[r2SCAN+rVV10] Cu6Sn5 (space group C2/c, no. 15): elongation of the equilibrium morphology = 1.03, equilibrium morphology flatness = 1.02, area fraction of the dominant facet family in the Wulff shape = 12 %, area-weighted mean surface energy from the Wulff construction = 1.09 J m⁻², formation energy of a 5 nm nanoparticle = 0.139 eV per atom, equilibrium morphology sphericity = 0.97
[r²SCAN] HfTa3PbB4 (space group Cmcm, no. 63): elongation of the equilibrium morphology = 1.21, equilibrium morphology flatness = 11.61, area fraction of the dominant facet family in the Wulff shape = 87 %, area-weighted mean surface energy from the Wulff construction = 0.49 J m⁻², equilibrium morphology sphericity = 0.39
[r2SCAN+rVV10] K3NaIr8Zn4Ge8 (space group P4mm): elongation of the equilibrium morphology = 1, equilibrium morphology flatness = 4.71, area fraction of the dominant facet family in the Wulff shape = 70 %, area-weighted mean surface energy from the Wulff construction = 0.44 J m⁻², formation energy of a 5 nm nanoparticle = -0.075 eV per atom, equilibrium morphology sphericity = 0.64
[r2SCAN+rVV10] CsRbBa3IrTa3O13 (space group Cmcm, no. 63): elongation of the equilibrium morphology = 1.02, equilibrium morphology flatness = 4.01, area fraction of the dominant facet family in the Wulff shape = 69 %, area-weighted mean surface energy from the Wulff construction = 0.60 J m⁻², formation energy of a 5 nm nanoparticle = -2.753 eV per atom
[r2SCAN+rVV10] Ta17Se3S4 (space group P4/nmm, no. 129): elongation of the equilibrium morphology = 1, equilibrium morphology flatness = 4.91, area fraction of the dominant facet family in the Wulff shape = 71 %, area-weighted mean surface energy from the Wulff construction = 0.85 J m⁻², formation energy of a 5 nm nanoparticle = -0.369 eV per atom, equilibrium morphology sphericity = 0.62
[r²SCAN] ZrTa2C2 (space group Immm, no. 71): elongation of the equilibrium morphology = 1.01, equilibrium morphology flatness = 1.06, area fraction of the dominant facet family in the Wulff shape = 58 %, area-weighted mean surface energy from the Wulff construction = 2.31 J m⁻², formation energy of a 5 nm nanoparticle = -0.485 eV per atom, equilibrium morphology sphericity = 0.85
[r²SCAN] Al2IrO6 (space group P42/mnm, no. 136): elongation of the equilibrium morphology = 1.81, equilibrium morphology flatness = 1, area-weighted mean surface energy from the Wulff construction = 1.25 J m⁻², formation energy of a 5 nm nanoparticle = -2.027 eV per atom
[r2SCAN+rVV10] marcasite LiO2 (space group Pnnm): elongation of the equilibrium morphology = 1.35, equilibrium morphology flatness = 1.5, area fraction of the dominant facet family in the Wulff shape = 75 %, area-weighted mean surface energy from the Wulff construction = 0.46 J m⁻², formation energy of a 5 nm nanoparticle = -0.998 eV per atom
[r²SCAN] NiIr11PtCdSn12Bi2 (space group P3m1) (remark: with most of the surface rearranged): elongation of the equilibrium morphology = 1, equilibrium morphology flatness = 3.39, area fraction of the dominant facet family in the Wulff shape = 65 %, area-weighted mean surface energy from the Wulff construction = 0.62 J m⁻², formation energy of a 5 nm nanoparticle = -0.082 eV per atom, equilibrium morphology sphericity = 0.69
[r2SCAN+rVV10] Hf12HgTl2Pb4B6Bi3 (space group P-6m2): elongation of the equilibrium morphology = 1, equilibrium morphology flatness = 4.24, area fraction of the dominant facet family in the Wulff shape = 70 %, area-weighted mean surface energy from the Wulff construction = 0.75 J m⁻², formation energy of a 5 nm nanoparticle = -0.317 eV per atom
[r2SCAN+rVV10] Y6Al3O (space group Cmc21, no. 36): elongation of the equilibrium morphology = 1.02, equilibrium morphology flatness = 1.05, area fraction of the dominant facet family in the Wulff shape = 19 %, area-weighted mean surface energy from the Wulff construction = 1.22 J m⁻², formation energy of a 5 nm nanoparticle = -0.628 eV per atom, equilibrium morphology sphericity = 0.97
[r²SCAN] RbScCr2O8 (space group Pnma, no. 62): elongation of the equilibrium morphology = 1.19, equilibrium morphology flatness = 1.73, area fraction of the dominant facet family in the Wulff shape = 46 %, area-weighted mean surface energy from the Wulff construction = 0.35 J m⁻², formation energy of a 5 nm nanoparticle = -2.319 eV per atom, equilibrium morphology sphericity = 0.82